Simulation summary

r²SCAN run on titanium dioxide (TiO2) [P42/nnm] finished: net spin moment = 0.0 μ_B/atom
r²SCAN run on Pd6FeTi [P63/mmc] finished: G = 74 GPa, elastic modulus = 197 GPa